Relaxed structures from a DFT study of these cases:
- an N dangling bond (backed by two Si and one Al) with O in place of the N near the interface of Si3N4 on the polar faces of Al0.25Ga0.75N
- an N dangling bond (backed by two Si and one Al) near the interface of Si3N4 on the polar faces of Al0.25Ga0.75N

They can include metastable forms and reference structures, such as a clean host or a free molecule. Learned potentials proposed many of the starting structures, and made any amorphous part.

A periodic cell (Al20Ga55H20N145OSi50), relaxed in r2SCAN:
291
Lattice="11.4786 0 0 -0.4415 11.4701 0 -0.3003 -0.2072 23.7841" pbc="T T T"
H 7.273 10.318 0.015
N 10.196 1.198 0.47
N 0.042 6.63 0.537
N 9.174 4.407 0.677
N 6.989 1.979 0.78
N 3.83 2.713 0.832
N 0.749 3.52 0.835
N 6.089 5.026 0.766
N 2.125 8.897 0.836
N 10.562 9.679 0.817
N 4.303 11.078 0.773
N 1.635 0.415 0.941
N 3.101 5.804 0.941
N 8.303 7.37 0.915
N 5.243 8.041 0.906
N 7.467 10.421 1.001
Ga 8.741 2.496 1.237
Ga 10.139 7.856 1.328
Al 9.248 10.967 1.309
Ga 6.535 0.277 1.42
Ga 3.358 0.892 1.434
Al 0.404 1.677 1.35
Ga 5.687 3.188 1.395
Ga 10.951 4.871 1.396
Ga 7.835 5.571 1.442
Al 4.762 6.268 1.447
Ga 1.791 7.048 1.371
Al 0.839 10.187 1.409
Ga 2.578 4.096 1.454
Ga 6.986 8.631 1.538
Ga 3.901 9.329 1.492
N 8.79 2.514 3.248
N 9.227 10.936 3.228
N 0.358 1.753 3.267
N 10.964 4.845 3.308
N 10.102 7.841 3.289
N 0.861 10.075 3.32
N 6.526 0.205 3.368
N 3.49 0.953 3.381
N 5.661 3.32 3.354
N 2.575 4.056 3.402
N 7.824 5.546 3.366
N 4.823 6.328 3.369
N 1.735 7.111 3.369
N 6.947 8.612 3.447
N 3.896 9.319 3.417
Ga 1.684 0.444 3.918
Ga 10.097 1.24 3.938
Ga 6.997 2.012 3.928
Ga 9.201 4.285 3.948
Al 3.042 5.828 3.924
Ga 10.547 9.648 3.927
Ga 3.901 2.752 3.986
Ga 0.804 3.516 3.963
Al 6.086 5.056 3.972
Ga -0.033 6.608 3.989
Ga 8.331 7.342 3.974
Al 5.215 8.077 4.012
Al 2.136 8.855 3.995
Ga 7.455 10.433 3.967
Ga 4.343 11.142 4.032
N 1.694 0.458 5.892
N 10.097 1.226 5.891
N 6.987 1.956 5.9
N 3.894 2.748 5.928
N 0.775 3.543 5.918
N 9.253 4.299 5.898
N 6.105 5.043 5.858
N 2.999 5.843 5.851
N -0.03 6.558 5.941
N 8.334 7.36 5.912
N 5.19 8.129 5.892
N 2.165 8.851 5.897
N 10.537 9.65 5.88
N 7.421 10.453 5.921
N 4.369 11.127 5.984
Al 6.546 0.211 6.532
Ga 8.762 2.497 6.51
Ga 5.668 3.258 6.531
Ga 2.569 4.05 6.523
Al 10.983 4.801 6.521
Ga 7.873 5.556 6.495
Ga 4.774 6.321 6.522
Al 1.722 7.095 6.495
Ga 10.113 7.872 6.531
Ga 6.974 8.642 6.508
Al 3.893 9.364 6.526
Ga 9.211 10.914 6.54
Ga 3.454 0.962 6.564
Ga 0.385 1.736 6.557
Ga 0.833 10.143 6.552
N 6.535 0.213 8.437
N 10.993 4.789 8.417
N 7.827 5.552 8.43
N 1.728 7.097 8.386
N 3.923 9.328 8.417
N 3.424 0.999 8.528
N 0.419 1.698 8.528
N 8.759 2.5 8.451
N 5.63 3.283 8.489
N 2.612 4.005 8.484
N 4.828 6.319 8.484
N 10.106 7.91 8.473
N 6.94 8.623 8.454
N 0.85 10.188 8.527
N 9.214 10.912 8.492
Ga 9.2 4.31 9.027
Al 6.107 5.031 9.048
Ga -0.039 6.602 9.027
Ga 8.314 7.358 9.014
Al 5.217 8.094 9.047
Ga 10.088 1.233 9.109
Ga 6.981 1.997 9.089
Al 3.899 2.755 9.104
Ga 0.842 3.515 9.133
Ga 3.021 5.813 9.094
Ga 2.16 8.857 9.124
Ga 7.429 10.407 9.084
Ga 4.308 11.13 9.075
Al 1.72 0.453 9.171
Ga 10.561 9.691 9.19
N 9.195 4.311 10.949
N 6.129 4.998 10.939
N -0.017 6.643 10.95
N 8.34 7.379 10.923
N 5.199 8.095 10.944
N 3.903 2.763 11.003
N 2.964 5.839 11.041
N 7.434 10.41 11.044
N 4.26 11.045 11.018
N 1.689 0.454 11.097
N 10.07 1.293 11.052
N 7.041 1.98 11.058
N 0.818 3.494 11.132
N 2.19 8.806 11.098
N 10.561 9.753 11.211
Ga 10.966 4.866 11.526
Ga 6.468 0.168 11.588
Al 8.787 2.577 11.576
Ga 5.671 3.226 11.63
Ga 7.859 5.616 11.58
Ga 4.782 6.263 11.56
Ga 10.096 7.899 11.602
Ga 6.982 8.598 11.56
Ga 3.477 0.969 11.721
Al 0.351 1.706 11.654
Al 1.67 7.068 11.681
Al 3.927 9.277 11.658
Ga 2.604 4.054 11.784
Ga 9.133 11.024 11.759
Ga 0.948 10.118 11.866
H 0.226 1.509 13.232
H 3.72 1.129 13.295
N 6.104 0.01 13.413
N 8.941 2.939 13.382
N 6.944 8.273 13.444
N 10.788 5.201 13.452
N 8.07 5.764 13.495
N 5.038 6.069 13.451
N 1.382 7.155 13.549
N 9.975 7.817 13.494
O 3.994 8.505 13.502
N 5.577 3.127 13.728
N 2.953 4.27 13.658
N 9.025 -0.013 13.797
N 1.63 9.831 13.804
H 6.549 3.381 13.942
H -0.019 4.537 13.871
Si 9.144 4.56 13.933
Si 8.374 7.409 14.001
Si 5.462 7.59 14.033
Si -0.225 6.843 14.114
Si 4.56 4.632 14.215
H 0.444 2.651 14.287
Si 2.405 8.332 14.3
H 9.326 10.964 14.348
Si 5.61 1.332 14.444
Si 6.957 11.176 14.477
Si 8.839 1.713 14.561
N 0.551 3.386 15
N 7.265 1.377 15.146
Si 2.171 3.897 15.119
Si 0.925 10.595 15.097
N 1.54 0.799 15.365
N 10.691 10.636 15.506
N 9.199 4.309 15.601
N 3.37 2.743 15.711
N 5.67 7.666 15.733
N 8.45 7.847 15.708
N 4.665 0.473 15.773
N 10.102 1.826 15.758
N 6.596 10.178 15.789
N 4.712 4.835 15.947
N -0.392 6.788 15.865
Si 10.616 3.449 16.024
N 2.823 8.046 15.98
Si -0.09 0.798 16.116
Si 3.031 1.179 16.139
H 9.039 5.102 16.209
N 1.948 5.255 16.243
Si 7.026 8.588 16.285
Si 9.795 7.578 16.742
Si 4.368 7.93 16.744
N 1.289 10.011 16.741
Si 4.54 3.346 16.843
Si 5.267 10.863 16.768
H 6.424 2.067 16.926
Si 3.441 5.393 17.049
Si 0.495 5.749 17
Si -0.365 10.188 17.132
Si 2.514 9.165 17.449
N 4.245 9.575 17.386
N 11.072 4.205 17.464
N 5.701 2.371 17.586
H 6.805 6.037 17.69
N -0.147 0.304 17.843
N 2.592 1.351 17.786
N 10.293 8.912 17.78
N 9.392 6.428 17.938
N 4.049 6.704 17.947
N 6.85 0.118 18.029
N 7.072 8.759 18.001
N 3.49 4.006 18.056
H 2.031 0.615 18.187
N 0.602 6.745 18.437
H 8.752 2.131 18.479
Si 7.923 5.985 18.646
Si 7.367 10.354 18.728
Si 2.667 2.732 18.79
Si 10.06 3.881 18.903
Si 5.918 1.275 19.009
N 9.643 2.199 18.966
N 8.352 4.422 19.195
Si 10.563 6.508 19.22
N 2.107 8.845 19.184
Si 10.361 0.677 19.262
N 8.975 10.666 19.351
Si 10.108 9.292 19.485
Si 6.497 8.12 19.569
Si 4.27 6.276 19.672
N 4.977 -0.062 19.81
N 1.29 3.025 19.819
Si 1.601 7.266 19.79
N 10.925 4.974 19.929
N 3.803 2.305 19.983
N 5.421 4.902 20.017
N 2.56 5.858 20.126
N 7.496 6.858 20.099
N 4.89 7.92 20.124
N 6.395 2.474 20.234
N 9.897 7.769 20.164
N 6.638 9.749 20.169
Si 7.108 4.041 20.294
N 2.139 0.317 20.362
N -0.03 9.886 20.44
Si 1.716 10.062 20.429
Si 1.12 4.651 20.466
Si 3.771 0.742 20.649
Si 4.89 3.37 20.611
Si 4.779 9.735 20.654
Si 1.122 1.594 20.904
N 10.983 0.933 20.989
H -0.392 10.698 20.957
Si 8.693 7.372 21.319
N 0.702 7.368 21.412
H 0.159 8.231 21.369
N 3.135 9.875 21.527
Si 7.259 10.091 21.768
N 8.365 0.281 22.009
N 7.346 4.321 22.034
N 0.772 4.828 22.181
N 9.546 6.029 22.213
N 8.206 8.745 22.174
H 7.56 0.826 22.342
N 4.069 0.94 22.329
N 4.505 3.647 22.268
N 5.529 10.145 22.258
Si 9.804 1.254 22.366
N 1.663 2.294 22.392
N 10.105 3.034 22.374
H 5.47 6.141 22.393
Si -0.164 6.242 22.499
Si 8.956 4.404 22.686
Si 5.762 4.75 22.796
Si 4.048 10.826 22.807
Si 3.42 2.411 22.895
Si 0.368 3.348 22.895
H 1.9 8.67 23.599
H 10.209 9.449 23.576
H 7.946 7.321 23.688
H 4.972 7.892 23.669

A periodic cell (Al20Ga55H20N145OSi50, charge +1, net moment 1 μB), relaxed in r2SCAN:
291
Lattice="11.4786 0 0 -0.4415 11.4701 0 -0.3003 -0.2072 23.7841" pbc="T T T"
H 7.273 10.312 0.02
N 10.196 1.201 0.471
N 0.042 6.633 0.54
N 9.174 4.41 0.681
N 6.988 1.981 0.781
N 3.831 2.716 0.836
N 0.75 3.522 0.837
N 6.088 5.027 0.771
N 2.125 8.899 0.841
N 10.562 9.681 0.821
N 4.302 11.082 0.776
N 1.635 0.417 0.942
N 3.1 5.805 0.945
N 8.303 7.371 0.921
N 5.243 8.043 0.912
N 7.467 10.422 1.005
Ga 8.739 2.498 1.242
Ga 10.139 7.858 1.333
Al 9.248 10.967 1.312
Ga 6.536 0.278 1.424
Ga 3.357 0.894 1.44
Al 0.404 1.679 1.354
Ga 5.687 3.188 1.402
Ga 10.951 4.872 1.402
Ga 7.835 5.572 1.449
Ga 1.792 7.05 1.377
Al 0.839 10.188 1.413
Ga 2.578 4.099 1.46
Al 4.761 6.27 1.454
Ga 6.986 8.632 1.545
Ga 3.901 9.332 1.496
N 9.226 10.936 3.232
N 0.358 1.754 3.271
N 8.789 2.514 3.252
N 10.964 4.844 3.313
N 10.102 7.84 3.294
N 0.861 10.075 3.324
N 6.526 0.205 3.372
N 3.49 0.953 3.386
N 5.66 3.32 3.361
N 2.575 4.055 3.408
N 7.823 5.545 3.372
N 4.822 6.327 3.376
N 1.735 7.111 3.375
N 3.896 9.319 3.422
N 6.947 8.611 3.454
Ga 1.683 0.443 3.92
Ga 10.097 1.24 3.939
Ga 6.997 2.011 3.931
Al 3.041 5.828 3.929
Ga 10.547 9.648 3.929
Ga 3.901 2.752 3.99
Ga 0.804 3.516 3.966
Ga 9.201 4.284 3.951
Al 6.085 5.055 3.977
Ga -0.033 6.608 3.993
Ga 8.331 7.342 3.978
Al 5.215 8.077 4.016
Al 2.136 8.855 3.998
Ga 7.455 10.432 3.969
Ga 4.343 11.142 4.035
N 1.693 0.456 5.897
N 10.097 1.224 5.895
N 6.987 1.954 5.906
N 3.894 2.746 5.936
N 0.775 3.54 5.925
N 9.252 4.297 5.903
N 6.103 5.041 5.866
N 2.998 5.84 5.859
N -0.03 6.555 5.947
N 8.334 7.357 5.917
N 5.189 8.126 5.899
N 2.164 8.848 5.903
N 10.537 9.648 5.884
N 7.421 10.451 5.925
N 4.368 11.125 5.989
Al 6.546 0.209 6.531
Ga 8.762 2.495 6.509
Ga 5.668 3.255 6.532
Ga 2.569 4.047 6.524
Al 10.982 4.799 6.522
Ga 7.873 5.554 6.495
Ga 4.773 6.319 6.523
Al 1.721 7.092 6.497
Ga 10.112 7.87 6.53
Ga 6.974 8.639 6.507
Al 3.892 9.362 6.527
Ga 9.211 10.912 6.539
Ga 3.453 0.958 6.564
Ga 0.384 1.733 6.556
Ga 0.832 10.14 6.55
N 6.534 0.209 8.44
N 10.992 4.786 8.422
N 7.825 5.548 8.435
N 1.728 7.091 8.394
N 3.921 9.324 8.422
N 3.423 0.994 8.534
N 0.418 1.694 8.533
N 8.759 2.496 8.455
N 5.63 3.279 8.497
N 2.611 4 8.494
N 4.824 6.314 8.493
N 10.105 7.905 8.476
N 6.939 8.619 8.458
N 0.849 10.184 8.531
N 9.213 10.909 8.494
Ga 9.198 4.306 9.024
Al 6.107 5.027 9.046
Ga -0.041 6.599 9.026
Ga 8.313 7.355 9.011
Al 5.216 8.09 9.044
Ga 10.088 1.229 9.107
Ga 6.983 1.991 9.083
Al 3.899 2.747 9.098
Ga 0.838 3.51 9.126
Ga 3.019 5.807 9.092
Ga 2.158 8.853 9.12
Ga 7.43 10.402 9.078
Ga 4.308 11.126 9.07
Al 1.718 0.448 9.17
Ga 10.559 9.687 9.184
N 6.128 4.995 10.946
N 8.338 7.375 10.924
N 5.196 8.088 10.948
N 3.906 2.752 11.011
N 9.193 4.307 10.951
N -0.019 6.639 10.953
N 7.435 10.404 11.042
N 4.261 11.038 11.02
N 1.687 0.449 11.103
N 10.071 1.29 11.056
N 7.041 1.974 11.06
N 0.818 3.491 11.141
N 2.964 5.826 11.062
N 2.188 8.797 11.101
N 10.56 9.747 11.21
Ga 10.96 4.864 11.522
Ga 6.472 0.159 11.579
Al 8.787 2.572 11.574
Ga 5.679 3.221 11.61
Ga 7.863 5.614 11.575
Ga 4.786 6.261 11.553
Ga 10.092 7.897 11.597
Ga 6.982 8.595 11.555
Al 3.923 9.272 11.649
Ga 3.477 0.951 11.72
Al 0.349 1.701 11.656
Ga 2.608 4.033 11.744
Al 1.664 7.063 11.68
Ga 9.135 11.018 11.749
Ga 0.941 10.11 11.856
H 0.231 1.535 13.24
H 3.719 1.127 13.295
N 6.121 0.006 13.409
N 8.93 2.94 13.384
N 10.769 5.203 13.45
N 6.935 8.272 13.443
N 8.05 5.764 13.499
N 5.016 6.07 13.462
N 9.968 7.814 13.492
O 3.989 8.499 13.508
N 1.39 7.123 13.56
N 2.996 4.237 13.699
N 9.038 -0.017 13.796
N 5.594 3.122 13.752
N 1.615 9.809 13.806
H 6.578 3.362 13.931
H -0.042 4.537 13.865
Si 9.129 4.56 13.935
Si 8.367 7.41 14.003
Si 5.452 7.607 14.038
Si -0.237 6.84 14.116
Si 4.63 4.629 14.249
H 0.452 2.676 14.285
Si 2.401 8.323 14.309
H 9.342 10.961 14.344
Si 5.649 1.323 14.437
Si 6.974 11.164 14.474
Si 8.852 1.707 14.556
N 0.54 3.414 15.001
Si 0.921 10.59 15.095
N 7.282 1.367 15.151
Si 2.129 3.952 15.171
N 1.546 0.801 15.35
N 10.691 10.645 15.508
N 9.185 4.316 15.605
N 3.325 2.797 15.73
N 5.665 7.67 15.736
N 8.446 7.851 15.709
N 4.67 0.512 15.759
N 10.111 1.836 15.753
N 6.592 10.179 15.789
N -0.397 6.797 15.866
Si 10.601 3.462 16.032
N 4.74 4.843 15.967
N 2.822 8.046 15.988
Si -0.089 0.803 16.115
Si 3.037 1.181 16.11
H 9.024 5.112 16.209
N 1.951 5.294 16.261
Si 7.024 8.591 16.293
Si 9.789 7.587 16.748
Si 4.369 7.949 16.749
N 1.288 10.019 16.739
Si 5.274 10.88 16.769
H 6.44 2.077 16.932
Si 4.57 3.369 16.866
Si 0.48 5.773 17.015
Si 3.451 5.419 17.066
Si -0.365 10.196 17.136
N 4.238 9.598 17.372
N 11.074 4.219 17.464
Si 2.51 9.176 17.455
N 5.708 2.374 17.585
H 6.809 6.043 17.691
N -0.133 0.317 17.843
N 2.598 1.374 17.759
N 10.29 8.922 17.78
N 9.393 6.437 17.943
N 6.848 0.129 18.027
N 3.487 4.009 18.042
N 4.063 6.721 17.956
N 7.067 8.767 18.005
H 1.953 0.671 18.1
N 0.597 6.762 18.444
H 8.744 2.143 18.501
Si 7.923 5.993 18.652
Si 7.367 10.363 18.731
Si 2.668 2.734 18.798
Si 10.06 3.892 18.908
Si 5.916 1.277 19.023
N 9.65 2.21 18.958
N 8.354 4.429 19.197
Si 10.56 6.519 19.232
N 2.11 8.854 19.183
Si 10.364 0.688 19.265
N 8.977 10.679 19.343
Si 10.106 9.303 19.488
Si 6.5 8.13 19.578
Si 4.276 6.291 19.689
N 4.979 -0.059 19.81
N 1.298 3.033 19.817
Si 1.601 7.276 19.797
N 10.93 4.982 19.929
N 3.825 2.304 19.962
N 5.418 4.906 20.008
N 2.562 5.865 20.117
N 7.495 6.864 20.103
N 4.891 7.932 20.132
N 6.403 2.481 20.235
N 9.893 7.781 20.17
N 6.641 9.76 20.172
N 2.14 0.332 20.342
Si 7.115 4.048 20.302
N -0.028 9.896 20.435
Si 1.716 10.075 20.425
Si 1.121 4.659 20.472
Si 3.772 0.744 20.649
Si 4.896 3.374 20.617
Si 4.78 9.744 20.662
Si 1.122 1.599 20.907
N 10.984 0.941 20.987
H -0.391 10.706 20.957
Si 8.692 7.379 21.328
N 0.703 7.373 21.41
H 0.162 8.238 21.371
N 3.133 9.891 21.522
Si 7.258 10.101 21.775
N 8.364 0.29 22.009
N 7.345 4.329 22.037
N 0.774 4.833 22.183
N 9.547 6.034 22.214
N 8.202 8.753 22.177
N 4.067 0.949 22.326
N 4.503 3.652 22.268
N 5.526 10.155 22.26
H 7.561 0.834 22.35
Si 9.803 1.26 22.375
N 1.665 2.3 22.39
N 10.106 3.04 22.374
H 5.466 6.141 22.393
Si -0.162 6.246 22.506
Si 8.956 4.409 22.692
Si 5.761 4.754 22.805
Si 4.045 10.835 22.813
Si 3.419 2.417 22.902
Si 0.368 3.353 22.899
H 1.9 8.671 23.604
H 10.211 9.451 23.58
H 7.944 7.319 23.694
H 4.972 7.892 23.675

A periodic cell (Al20Ga55H20N145OSi50), relaxed in HSE06:
291
Lattice="11.4786 0 0 -0.4415 11.4701 0 -0.3003 -0.2072 23.7841" pbc="T T T"
H 7.303 10.316 0.02
N 10.199 1.201 0.472
N 0.04 6.633 0.533
N 9.175 4.41 0.677
N 6.992 1.981 0.802
N 3.831 2.715 0.832
N 0.752 3.523 0.835
N 6.09 5.027 0.766
N 2.124 8.901 0.848
N 10.564 9.682 0.831
N 4.306 11.075 0.769
N 8.307 7.374 0.921
N 5.245 8.042 0.917
N 1.637 0.416 0.959
N 3.1 5.807 0.964
N 7.473 10.421 1.008
Ga 8.745 2.498 1.242
Ga 10.141 7.859 1.336
Al 9.253 10.971 1.322
Ga 6.539 0.274 1.423
Ga 3.364 0.894 1.436
Al 0.406 1.679 1.356
Ga 5.687 3.192 1.398
Ga 10.953 4.873 1.393
Ga 7.834 5.574 1.443
Ga 1.788 7.051 1.376
Al 0.84 10.19 1.427
Ga 2.579 4.095 1.458
Al 4.764 6.269 1.456
Ga 6.989 8.632 1.547
Ga 3.902 9.33 1.498
N 9.228 10.938 3.239
N 0.359 1.757 3.273
N 8.793 2.516 3.253
N 10.965 4.848 3.308
N 10.103 7.841 3.297
N 0.863 10.076 3.334
N 6.528 0.204 3.372
N 3.495 0.955 3.384
N 5.662 3.322 3.358
N 2.576 4.055 3.406
N 7.826 5.548 3.368
N 4.827 6.329 3.377
N 1.734 7.113 3.374
N 3.898 9.322 3.423
N 6.949 8.614 3.455
Ga 1.688 0.447 3.919
Ga 10.099 1.243 3.943
Ga 6.999 2.013 3.927
Al 3.042 5.83 3.923
Ga 10.548 9.648 3.935
Ga 3.904 2.755 3.99
Ga 0.804 3.521 3.966
Ga 9.204 4.287 3.951
Al 6.089 5.056 3.977
Ga -0.032 6.608 3.995
Ga 8.331 7.342 3.981
Al 5.216 8.079 4.018
Al 2.14 8.854 4.002
Ga 7.454 10.435 3.973
Ga 4.346 11.143 4.038
N 1.696 0.46 5.894
N 10.098 1.227 5.896
N 6.989 1.957 5.902
N 3.895 2.749 5.932
N 0.776 3.544 5.921
N 9.253 4.3 5.901
N 6.107 5.044 5.863
N 3 5.843 5.853
N -0.03 6.559 5.946
N 8.335 7.361 5.918
N 5.193 8.129 5.897
N 2.166 8.852 5.904
N 10.538 9.651 5.887
N 7.423 10.454 5.926
N 4.37 11.128 5.989
Al 6.548 0.212 6.536
Ga 8.763 2.498 6.513
Ga 5.669 3.258 6.533
Ga 2.57 4.051 6.524
Al 10.984 4.801 6.525
Ga 7.875 5.557 6.499
Ga 4.774 6.322 6.522
Al 1.724 7.094 6.497
Ga 10.113 7.873 6.537
Ga 6.974 8.643 6.512
Al 3.896 9.364 6.529
Ga 9.212 10.916 6.545
Ga 3.455 0.963 6.568
Ga 0.387 1.737 6.558
Ga 0.834 10.145 6.553
N 6.536 0.214 8.441
N 10.993 4.79 8.421
N 7.828 5.552 8.434
N 1.728 7.096 8.389
N 3.924 9.329 8.42
N 3.426 0.998 8.531
N 0.419 1.699 8.529
N 8.759 2.501 8.454
N 5.631 3.283 8.49
N 2.613 4.007 8.485
N 4.827 6.319 8.485
N 10.105 7.91 8.479
N 6.941 8.624 8.459
N 0.85 10.188 8.528
N 9.213 10.913 8.497
Ga 9.2 4.309 9.029
Ga -0.038 6.602 9.028
Ga 8.313 7.358 9.019
Al 5.218 8.093 9.048
Ga 10.089 1.234 9.109
Ga 6.982 1.999 9.091
Al 3.899 2.756 9.106
Ga 0.845 3.514 9.133
Al 6.107 5.032 9.051
Ga 3.022 5.813 9.096
Ga 2.161 8.857 9.122
Ga 7.429 10.408 9.088
Ga 4.31 11.13 9.076
Al 1.719 0.453 9.171
Ga 10.561 9.692 9.194
N 6.128 4.997 10.942
N 8.339 7.379 10.928
N 5.199 8.092 10.947
N 3.904 2.763 11.005
N 9.196 4.312 10.952
N 2.963 5.839 11.043
N -0.018 6.642 10.952
N 4.263 11.042 11.021
N 1.688 0.452 11.093
N 10.069 1.293 11.052
N 7.04 1.981 11.059
N 0.82 3.496 11.129
N 2.187 8.806 11.096
N 7.433 10.41 11.05
N 10.56 9.753 11.214
Ga 10.968 4.864 11.528
Ga 6.469 0.169 11.594
Al 0.353 1.708 11.647
Al 8.787 2.577 11.576
Ga 5.671 3.226 11.629
Ga 7.859 5.615 11.581
Ga 4.781 6.261 11.564
Ga 10.095 7.898 11.605
Ga 6.981 8.597 11.565
Al 3.924 9.272 11.65
Ga 3.476 0.966 11.716
Al 1.668 7.069 11.683
Ga 2.604 4.054 11.785
Ga 9.133 11.027 11.759
Ga 0.946 10.118 11.865
H 0.236 1.507 13.226
H 3.704 1.126 13.295
N 6.111 0.035 13.42
N 8.943 2.94 13.382
N 6.94 8.264 13.448
N 10.791 5.198 13.454
N 8.072 5.759 13.495
N 5.04 6.061 13.455
N 9.969 7.81 13.496
O 3.989 8.495 13.503
N 1.376 7.16 13.551
N 5.574 3.126 13.737
N 2.95 4.274 13.662
N 9.025 -0.001 13.806
N 1.626 9.831 13.806
H 6.543 3.385 13.948
H -0.02 4.537 13.878
Si 9.15 4.56 13.929
Si 8.37 7.401 14.004
Si 5.457 7.584 14.033
Si -0.23 6.842 14.114
Si 4.553 4.629 14.222
H 0.453 2.652 14.302
Si 2.402 8.335 14.3
H 9.325 10.979 14.356
Si 5.62 1.348 14.457
Si 6.958 11.192 14.486
Si 8.846 1.721 14.566
N 0.556 3.389 15.008
Si 2.173 3.907 15.127
Si 0.929 10.598 15.101
N 7.272 1.387 15.159
N 1.546 0.801 15.372
N 10.697 10.646 15.507
N 9.203 4.307 15.596
N 3.371 2.752 15.713
N 5.666 7.67 15.733
N 8.446 7.845 15.71
N 4.67 0.489 15.776
N 10.112 1.831 15.758
N 6.595 10.185 15.79
N -0.399 6.786 15.864
Si 10.619 3.454 16.023
N 4.702 4.839 15.953
N 2.822 8.05 15.983
Si -0.081 0.803 16.118
Si 3.036 1.188 16.142
H 9.037 5.094 16.206
N 1.941 5.258 16.253
Si 7.022 8.593 16.28
Si 9.792 7.578 16.742
Si 4.369 7.937 16.744
N 1.287 10.014 16.741
Si 4.533 3.351 16.85
Si 5.268 10.871 16.768
H 6.411 2.062 16.929
Si 0.483 5.752 17.003
Si 3.434 5.399 17.055
Si -0.365 10.192 17.132
Si 2.513 9.165 17.442
N 4.241 9.581 17.377
N 11.064 4.216 17.464
N 5.69 2.37 17.587
H 6.804 6.05 17.697
N -0.146 0.307 17.843
N 2.59 1.363 17.786
N 10.291 8.915 17.774
N 9.394 6.43 17.941
N 4.045 6.711 17.948
N 6.838 0.124 18.03
N 7.067 8.767 17.998
N 3.491 4.015 18.065
H 2.032 0.626 18.186
N 0.597 6.75 18.435
H 8.752 2.142 18.501
Si 7.925 5.993 18.651
Si 7.36 10.361 18.723
Si 2.67 2.736 18.797
Si 10.059 3.892 18.902
Si 5.903 1.284 19.01
N 9.652 2.209 18.966
N 8.352 4.43 19.2
Si 10.563 6.516 19.224
N 2.108 8.847 19.178
Si 10.365 0.683 19.262
N 8.972 10.674 19.342
Si 10.104 9.3 19.475
Si 6.495 8.126 19.565
Si 4.267 6.283 19.67
N 4.977 -0.059 19.811
N 1.296 3.035 19.824
Si 1.597 7.269 19.782
N 10.928 4.982 19.929
N 3.808 2.301 19.983
N 5.418 4.91 20.029
N 2.557 5.866 20.123
N 7.493 6.864 20.099
N 4.889 7.929 20.119
N 6.392 2.488 20.229
N 9.891 7.779 20.163
N 6.637 9.755 20.165
Si 7.102 4.057 20.296
N 2.136 0.323 20.357
N -0.029 9.893 20.424
Si 1.716 10.066 20.417
Si 1.121 4.662 20.466
Si 4.891 3.372 20.613
Si 4.78 9.745 20.648
Si 3.768 0.737 20.654
Si 1.125 1.603 20.903
H -0.388 10.704 20.941
N 10.986 0.937 20.99
Si 8.688 7.378 21.316
H 0.142 8.223 21.343
N 0.69 7.366 21.395
N 3.137 9.892 21.514
Si 7.259 10.092 21.764
N 8.373 0.276 22.017
N 7.345 4.326 22.034
N 0.769 4.83 22.18
N 9.542 6.032 22.211
N 8.196 8.743 22.174
H 7.567 0.827 22.328
N 4.063 0.941 22.332
N 4.505 3.645 22.27
N 5.529 10.151 22.25
Si 9.81 1.254 22.372
N 1.663 2.298 22.393
N 10.106 3.034 22.381
H 5.461 6.14 22.395
Si -0.171 6.241 22.491
Si 8.956 4.407 22.687
Si 5.761 4.75 22.794
Si 4.05 10.829 22.802
Si 3.418 2.413 22.895
Si 0.366 3.35 22.895
H 1.892 8.683 23.613
H 10.217 9.458 23.593
H 7.954 7.33 23.696
H 4.975 7.886 23.683
